Computed values

Compound & Space group & Theory & Result \\
\hline
Ni4AuZn3 & Pmma & r²SCAN & interband ε2 (0.5 eV) 83; interband ε2 (0.75 eV) 45; interband ε2 (1 eV) 35; interband ε2 (1.25 eV) 30; interband ε2 (1.5 eV) 24; interband ε2 (2 eV) 16 \\
ScZrFeRh & #99 & r²SCAN & interband ε2 (0.5 eV) 63; interband ε2 (0.75 eV) 47; interband ε2 (1 eV) 34; interband ε2 (1.25 eV) 29; interband ε2 (1.5 eV) 26; interband ε2 (2 eV) 21 \\
Y5Te & #123 & r²SCAN & interband ε2 (0.5 eV) 45; interband ε2 (0.75 eV) 40; interband ε2 (1 eV) 35; interband ε2 (1.25 eV) 23; interband ε2 (1.5 eV) 20; interband ε2 (2 eV) 14 \\
Ca2Rh3PtSb4 & #115 & r²SCAN & interband ε2 (3 eV) 6.6; interband ε2 (5 eV) 7.4 \\
AuBe5-type HfNi5 & - & r²SCAN & interband ε2 (0.5 eV) 92; interband ε2 (0.75 eV) 91; interband ε2 (1 eV) 59; interband ε2 (1.25 eV) 47; interband ε2 (1.5 eV) 38; interband ε2 (2 eV) 22 \\
AgAu5Zn3 & #193 & r²SCAN & interband ε2 (3 eV) 6.5; interband ε2 (5 eV) 4.0 \\
AuCu3-type YTl3 & Pm-3m & r²SCAN & interband ε2 (0.5 eV) 112; interband ε2 (0.75 eV) 46; interband ε2 (1 eV) 40; interband ε2 (1.25 eV) 34; interband ε2 (1.5 eV) 26; interband ε2 (2 eV) 17 \\
Ti5Fe6Al & Immm & r²SCAN & interband ε2 (0.5 eV) 18; interband ε2 (0.75 eV) 11; interband ε2 (1 eV) 6.5; interband ε2 (1.25 eV) 18; interband ε2 (1.5 eV) 27; interband ε2 (2 eV) 33 \\